Computed values

Calculations on a (110) film of InTe (indium monotelluride) (about 13 Å thick, with Pb for the outermost In) with revPBE yield an electron work function of 3.91 eV.
Calculations on WC-type molybdenum phosphide(11-20) (11.3 Å film) with DFT-LDA yield an electron work function of 4.99 eV.